At the r2SCAN meta-GGA level, tetragonal Y2Pd3AuGa4 [P-4m2, No. 115] shows an imaginary part of the interband dielectric function at 0.5 eV of 102, an imaginary part of the interband dielectric function at 0.75 eV of 50, an imaginary part of the interband dielectric function at 1 eV of 32, an imaginary part of the interband dielectric function at 1.25 eV of 20, an imaginary part of the interband dielectric function at 1.5 eV of 14 and an imaginary part of the interband dielectric function at 2 eV of 9.2. At the r2SCAN meta-GGA level, tetragonal Cu5Au2Ga [I4/mmm, No. 139] shows an imaginary part of the interband dielectric function at 0.5 eV of 92, an imaginary part of the interband dielectric function at 0.75 eV of 32, an imaginary part of the interband dielectric function at 1 eV of 16, an imaginary part of the interband dielectric function at 1.25 eV of 14, an imaginary part of the interband dielectric function at 1.5 eV of 11 and an imaginary part of the interband dielectric function at 2 eV of 5.0. At the r2SCAN meta-GGA level, cubic Ca6Ga2NF [Fm-3m, No. 225] shows an imaginary part of the interband dielectric function at 0.5 eV of 3.5, an imaginary part of the interband dielectric function at 0.75 eV of 1.6, an imaginary part of the interband dielectric function at 1 eV of 1.1, an imaginary part of the interband dielectric function at 1.25 eV of 1.2, an imaginary part of the interband dielectric function at 1.5 eV of 2.1 and an imaginary part of the interband dielectric function at 2 eV of 6.7. At the r2SCAN meta-GGA level, tetragonal Ca2Pd3Ge4Si [P-4m2, No. 115] shows an imaginary part of the interband dielectric function at 0.5 eV of 75, an imaginary part of the interband dielectric function at 0.75 eV of 50, an imaginary part of the interband dielectric function at 1 eV of 27, an imaginary part of the interband dielectric function at 1.25 eV of 22, an imaginary part of the interband dielectric function at 1.5 eV of 16 and an imaginary part of the interband dielectric function at 2 eV of 13. According to r2SCAN+rVV10, hexagonal ScI2 [P6_3mc, No. 186] has an imaginary part of the interband dielectric function at 3 eV of 0.27 and an imaginary part of the interband dielectric function at 5 eV of 5.2. At the r2SCAN meta-GGA level, orthorhombic IrPdGe2 [Pmn2_1, No. 31] shows an imaginary part of the interband dielectric function at 0.5 eV of 6.3, an imaginary part of the interband dielectric function at 0.75 eV of 9.8, an imaginary part of the interband dielectric function at 1 eV of 17, an imaginary part of the interband dielectric function at 1.25 eV of 21, an imaginary part of the interband dielectric function at 1.5 eV of 24 and an imaginary part of the interband dielectric function at 2 eV of 18. At the r2SCAN meta-GGA level, tetragonal Ti2Pd3Zn [P4mm, No. 99] shows an imaginary part of the interband dielectric function at 3 eV of 20 and an imaginary part of the interband dielectric function at 5 eV of 9.6. According to r2SCAN meta-GGA, trigonal Ba3SrTe2O9 [P-3m1, No. 164] has an imaginary part of the interband dielectric function at 3 eV of 0.32 and an imaginary part of the interband dielectric function at 5 eV of 1.5. At the r2SCAN meta-GGA level, MgCoNiGa [F-43m] shows an imaginary part of the interband dielectric function at 0.5 eV of 29, an imaginary part of the interband dielectric function at 0.75 eV of 19, an imaginary part of the interband dielectric function at 1 eV of 22, an imaginary part of the interband dielectric function at 1.25 eV of 29, an imaginary part of the interband dielectric function at 1.5 eV of 29 and an imaginary part of the interband dielectric function at 2 eV of 17. At the r2SCAN meta-GGA level, hexagonal Zr6CoZn2 [P-62m, No. 189] shows an imaginary part of the interband dielectric function at 3 eV of 15 and an imaginary part of the interband dielectric function at 5 eV of 8.9. At the r2SCAN meta-GGA level, tetragonal CaPdGa2Al4 [P4/mmm, No. 123] shows an imaginary part of the interband dielectric function at 0.5 eV of 45, an imaginary part of the interband dielectric function at 0.75 eV of 24, an imaginary part of the interband dielectric function at 1 eV of 19, an imaginary part of the interband dielectric function at 1.25 eV of 19, an imaginary part of the interband dielectric function at 1.5 eV of 17 and an imaginary part of the interband dielectric function at 2 eV of 16. According to r2SCAN meta-GGA, tetragonal Y2ScAl [P4/mmm, No. 123] has an imaginary part of the interband dielectric function at 0.5 eV of 50, an imaginary part of the interband dielectric function at 0.75 eV of 29, an imaginary part of the interband dielectric function at 1 eV of 36, an imaginary part of the interband dielectric function at 1.25 eV of 38, an imaginary part of the interband dielectric function at 1.5 eV of 34 and an imaginary part of the interband dielectric function at 2 eV of 15. According to r2SCAN meta-GGA, orthorhombic Sc6Rh5Zn [Immm, No. 71] has an imaginary part of the interband dielectric function at 0.5 eV of 132, an imaginary part of the interband dielectric function at 0.75 eV of 64, an imaginary part of the interband dielectric function at 1 eV of 33, an imaginary part of the interband dielectric function at 1.25 eV of 21, an imaginary part of the interband dielectric function at 1.5 eV of 15 and an imaginary part of the interband dielectric function at 2 eV of 8.5. According to r2SCAN+rVV10, In2SnTe2 [C2/m] has an imaginary part of the interband dielectric function at 3 eV of 16 and an imaginary part of the interband dielectric function at 5 eV of 5.3. At the r2SCAN meta-GGA level, monoclinic Sc6Sb2AsSe3 [C2/m, No. 12] shows an imaginary part of the interband dielectric function at 0.5 eV of 26, an imaginary part of the interband dielectric function at 0.75 eV of 11, an imaginary part of the interband dielectric function at 1 eV of 6.3, an imaginary part of the interband dielectric function at 1.25 eV of 6.0, an imaginary part of the interband dielectric function at 1.5 eV of 6.7 and an imaginary part of the interband dielectric function at 2 eV of 8.2. According to r2SCAN meta-GGA, orthorhombic SrCaCuAs2 [Cmc2_1, No. 36] has an imaginary part of the interband dielectric function at 3 eV of 8.5 and an imaginary part of the interband dielectric function at 5 eV of 6.6. According to r2SCAN meta-GGA, monoclinic ScMgAu4 [C2/m, No. 12] has an imaginary part of the interband dielectric function at 3 eV of 10 and an imaginary part of the interband dielectric function at 5 eV of 8.6. At the r2SCAN meta-GGA level, ScAu2Zn3 [P6/mmm] shows an imaginary part of the interband dielectric function at 0.5 eV of 97, an imaginary part of the interband dielectric function at 0.75 eV of 83, an imaginary part of the interband dielectric function at 1 eV of 54, an imaginary part of the interband dielectric function at 1.25 eV of 23, an imaginary part of the interband dielectric function at 1.5 eV of 16 and an imaginary part of the interband dielectric function at 2 eV of 12. At the r2SCAN meta-GGA level, orthorhombic Sc4AsS3 [Cmmm, No. 65] shows an imaginary part of the interband dielectric function at 3 eV of 4.0 and an imaginary part of the interband dielectric function at 5 eV of 6.6. According to r2SCAN meta-GGA, orthorhombic Ca2Rh4Sn3 [Cmce, No. 64] has an imaginary part of the interband dielectric function at 3 eV of 9.4 and an imaginary part of the interband dielectric function at 5 eV of 6.3. According to r2SCAN meta-GGA, tetragonal ZnGa8Al5 [I-4, No. 82] has an imaginary part of the interband dielectric function at 0.5 eV of 247, an imaginary part of the interband dielectric function at 0.75 eV of 148, an imaginary part of the interband dielectric function at 1 eV of 111, an imaginary part of the interband dielectric function at 1.25 eV of 74, an imaginary part of the interband dielectric function at 1.5 eV of 55 and an imaginary part of the interband dielectric function at 2 eV of 38. At the r2SCAN meta-GGA level, tetragonal Sc5GeTe4 [I4/m, No. 87] shows an imaginary part of the interband dielectric function at 0.5 eV of 16, an imaginary part of the interband dielectric function at 0.75 eV of 9.1, an imaginary part of the interband dielectric function at 1 eV of 5.5, an imaginary part of the interband dielectric function at 1.25 eV of 5.1, an imaginary part of the interband dielectric function at 1.5 eV of 5.1 and an imaginary part of the interband dielectric function at 2 eV of 8.0. According to r2SCAN meta-GGA, tetragonal MgZr2Al [P4/mmm, No. 123] has an imaginary part of the interband dielectric function at 3 eV of 17 and an imaginary part of the interband dielectric function at 5 eV of 6.6. At the r2SCAN meta-GGA level, trigonal TaNiP8 [P-31c, No. 163] shows an imaginary part of the interband dielectric function at 3 eV of 16 and an imaginary part of the interband dielectric function at 5 eV of 15. According to r2SCAN+rVV10, monoclinic CoPd2Se6 [C2/m, No. 12] has an imaginary part of the interband dielectric function at 0.5 eV of 17, an imaginary part of the interband dielectric function at 0.75 eV of 19, an imaginary part of the interband dielectric function at 1 eV of 23, an imaginary part of the interband dielectric function at 1.25 eV of 27, an imaginary part of the interband dielectric function at 1.5 eV of 21 and an imaginary part of the interband dielectric function at 2 eV of 21. At the r2SCAN meta-GGA level, hexagonal Hf6AgAs2 [P-62m, No. 189] shows an imaginary part of the interband dielectric function at 0.5 eV of 36, an imaginary part of the interband dielectric function at 0.75 eV of 22, an imaginary part of the interband dielectric function at 1 eV of 21, an imaginary part of the interband dielectric function at 1.25 eV of 27, an imaginary part of the interband dielectric function at 1.5 eV of 29 and an imaginary part of the interband dielectric function at 2 eV of 21. At the r2SCAN meta-GGA level, Y2CoZn [P4/mmm] shows an imaginary part of the interband dielectric function at 3 eV of 13 and an imaginary part of the interband dielectric function at 5 eV of 7.7. According to r2SCAN meta-GGA, orthorhombic W5Mo [Cmmm, No. 65] has an imaginary part of the interband dielectric function at 0.5 eV of 25, an imaginary part of the interband dielectric function at 0.75 eV of 30, an imaginary part of the interband dielectric function at 1 eV of 21, an imaginary part of the interband dielectric function at 1.25 eV of 18, an imaginary part of the interband dielectric function at 1.5 eV of 19 and an imaginary part of the interband dielectric function at 2 eV of 25. According to r2SCAN meta-GGA, Au5In [Cmmm] has an imaginary part of the interband dielectric function at 0.5 eV of 48, an imaginary part of the interband dielectric function at 0.75 eV of 54, an imaginary part of the interband dielectric function at 1 eV of 19, an imaginary part of the interband dielectric function at 1.25 eV of 9.1, an imaginary part of the interband dielectric function at 1.5 eV of 5.9 and an imaginary part of the interband dielectric function at 2 eV of 7.7. At the r2SCAN meta-GGA level, orthorhombic RhPd3As2 [Ibam, No. 72] shows an imaginary part of the interband dielectric function at 0.5 eV of 26, an imaginary part of the interband dielectric function at 0.75 eV of 19, an imaginary part of the interband dielectric function at 1 eV of 22, an imaginary part of the interband dielectric function at 1.25 eV of 25, an imaginary part of the interband dielectric function at 1.5 eV of 34 and an imaginary part of the interband dielectric function at 2 eV of 17. According to r2SCAN meta-GGA, orthorhombic TaMo3 [Imma, No. 74] has an imaginary part of the interband dielectric function at 3 eV of 22 and an imaginary part of the interband dielectric function at 5 eV of 20. According to r2SCAN meta-GGA, orthorhombic Sr3Pd2Au2Ge4 [Immm, No. 71] has an imaginary part of the interband dielectric function at 0.5 eV of 59, an imaginary part of the interband dielectric function at 0.75 eV of 38, an imaginary part of the interband dielectric function at 1 eV of 25, an imaginary part of the interband dielectric function at 1.25 eV of 20, an imaginary part of the interband dielectric function at 1.5 eV of 13 and an imaginary part of the interband dielectric function at 2 eV of 9.2.